Simulation summary

BaGaGe in P6$_3$/mmc, no. 194 was studied in r²SCAN, where its lattice constant a equals 4.332 Å and its lattice constant c equals 20.62 Å.

Within r²SCAN, a zirconium-for-hafnium substitution in HfMoCr$_4$ in F$\bar{4}$3m, no. 216 (1 out of 4) is found to have a lattice constant a of 6.915 Å, a mean distance from the doped site to its 16 nearest neighbours of 2.908 Å and a change in volume per atom of 0.307 %.

MoCo$_2$Al in P4/mmm, no. 123 was studied in r²SCAN, where its lattice constant a equals 2.698 Å and its lattice constant c equals 6.563 Å.

Within r²SCAN, alpha-Ti in P6$_3$/mmc, no. 194 is found to have a lattice constant a of 2.933 Å and a lattice constant c of 4.649 Å. In the lab, it shows a = 2.95, c = 4.7 Å (hcp (A3)).

TiRuSi in Pnma, no. 62 was studied in r²SCAN, where its lattice constant a equals 6.121 Å, its lattice constant b equals 3.977 Å, its lattice constant c equals 7.109 Å, its density equals 6.794 g/cm³, its mean distance to the nearest neighbour equals 2.484 Å and its shortest distance between two atoms equals 2.377 Å.

Within HSE06, KCaP in P4/nmm, no. 129 is found to have a lattice constant a of 5.021 Å, a lattice constant c of 7.490 Å, a density of 1.937 g/cm³, a mean distance to the nearest neighbour of 2.998 Å and a mean distance from P to its 5 nearest neighbours of 2.951 Å.

Within r2SCAN+rVV10, a phosphorus-for-sulfur substitution (site 1 of 3) in WMo$_3$S$_3$Te$_5$ in Pm, no. 6 (doped with 8.33% phosphorus) is found to have a lattice constant a of 5.856 Å, a lattice constant b of 3.407 Å, a lattice constant c of 13.93 Å, a mean distance from the doped site to its 3 nearest neighbours of 2.422 Å and a change in volume per atom of -0.451 %.

Cd substituting for In (site 1 of 3) in In3GaAl3N7 in Cm (1 in 6) was studied in r²SCAN, where its lattice constant a equals 14.54 Å, its lattice constant b equals 3.245 Å, its lattice constant c equals 8.062 Å, its mean distance from the doped site to its 4 nearest neighbours equals 2.214 Å and its change in volume per atom equals 0.218 %.

Within r²SCAN, a nitrogen-for-oxygen substitution (next to 5 Hf and 1 Zr) in Hf$_3$ZrO in P1, no. 1 (1 out of 6) is found to have a lattice constant a of 5.626 Å, a lattice constant b of 6.062 Å, a lattice constant c of 6.062 Å, a mean distance from the doped site to its 6 nearest neighbours of 2.228 Å and a change in volume per atom of 0.202 %.

Hg$_2$Zn$_2$STe$_3$ in P1, no. 1 was studied in PBEsol, where its lattice constant a equals 4.331 Å, its lattice constant b equals 7.486 Å, its lattice constant c equals 8.319 Å, its density equals 6.817 g/cm³, its mean distance to the nearest neighbour equals 2.541 Å and its mean distance from S to its 4 nearest neighbours equals 2.536 Å.

Y$_2$HfPt$_3$Si$_4$ in P$\bar{4}$m2, no. 115 was studied in r²SCAN, where its lattice constant a equals 4.137 Å and its lattice constant c equals 10.55 Å.

Within r²SCAN, FeCo$_7$ in P$\bar{6}$m2, no. 187 is found to have a lattice constant a of 2.471 Å, a lattice constant c of 16.36 Å, a density of 8.992 g/cm³, a mean distance to the nearest neighbour of 2.451 Å and a shortest distance between two atoms of 2.442 Å.

Within r2SCAN+rVV10, Mg substituting for Ti in ZrTiSe4 in P2/m (1 in 4) is found to have a lattice constant a of 6.034 Å, a lattice constant b of 3.712 Å, a lattice constant c of 6.385 Å, a mean distance from the doped site to its 6 nearest neighbours of 2.711 Å and a change in volume per atom of 0.004 %.

CrMnCoSi in F-43m was studied in PBEsol (remark: doubtful), where its lattice constant a equals 5.594 Å, its density equals 7.360 g/cm³, its mean distance to the nearest neighbour equals 2.422 Å and its shortest distance between two atoms equals 2.422 Å.

Within HSE06, InGa$_4$P$_2$As$_3$ in I$\bar{4}$m2, no. 119 is found to have a lattice constant a of 4.016 Å, a lattice constant c of 28.45 Å, a density of 4.925 g/cm³, a mean distance to the nearest neighbour of 2.441 Å and a shortest distance between two atoms of 2.397 Å.

A germanium-for-aluminum substitution in Co$_2$AlSi$_2$ in P$\bar{3}$m1, no. 164 (1 out of 9) was studied in r²SCAN, where its lattice constant a equals 3.893 Å, its lattice constant c equals 4.588 Å, its mean distance from the doped site to its 6 nearest neighbours equals 2.332 Å and its change in volume per atom equals 0.076 %.

Within HSE06, S substituting for O in SrZnC2O6 in R-3 (1 in 24) is found to have a lattice constant a of 4.925 Å, a lattice constant c of 17.04 Å, a mean distance from the doped site to its nearest neighbour of 1.732 Å and a change in volume per atom of 2.923 %.

Within r²SCAN, Ag$_7$Cu$_2$ in C2/m, no. 12 is found to have a lattice constant a of 9.549 Å, a lattice constant b of 2.896 Å and a lattice constant c of 11.36 Å.

Within r²SCAN, an arsenic-for-selenium substitution (site 1 of 2) in FrCrSe$_2$ in R3m, no. 160 (1 out of 14) is found to have a lattice constant a of 3.928 Å, a lattice constant c of 24.52 Å, a mean distance from the doped site to its 3 nearest neighbours of 2.530 Å and a change in volume per atom of 0.182 %.

Ru substituting for Ir (site 2 of 3) in La2Ir5B4 in Fmmm (1 in 15) was studied in r²SCAN, where its lattice constant a equals 5.564 Å, its lattice constant b equals 10.05 Å, its lattice constant c equals 11.38 Å, its mean distance from the doped site to its 4 nearest neighbours equals 2.188 Å and its change in volume per atom equals -0.065 %.

Within r²SCAN, As substituting for Zn in ZnV2O4 in I41/amd (1 in 4) (remark: not the ground state) is found to have a lattice constant a of 5.919 Å, a lattice constant c of 8.621 Å, a mean distance from the doped site to its 4 nearest neighbours of 2.021 Å and a change in volume per atom of 2.623 %.

Within r²SCAN, Cu substituting for Ca in Ca2Ga2O5 in Ima2 (1 in 8) is found to have a lattice constant a of 14.40 Å, a lattice constant b of 5.542 Å, a lattice constant c of 5.371 Å, a mean distance from the doped site to its 7 nearest neighbours of 2.322 Å and a change in volume per atom of -1.387 %.

A nitrogen-for-oxygen substitution (site 2 of 3) in Pb$_3$Hf$_2$SnO$_9$ in P3m1, no. 156 (1 out of 18) was studied in r²SCAN, where its lattice constant a equals 5.842 Å, its lattice constant c equals 7.250 Å, its mean distance from the doped site to its 2 nearest neighbours equals 2.182 Å and its change in volume per atom equals 0.842 %.

Within r²SCAN, a lead-for-niobium substitution in NbMoN in P3m1, no. 156 (1 out of 9) is found to have a lattice constant a of 3.085 Å, a lattice constant c of 4.819 Å, a mean distance from the doped site to its 3 nearest neighbours of 2.649 Å and a change in volume per atom of 2.144 %.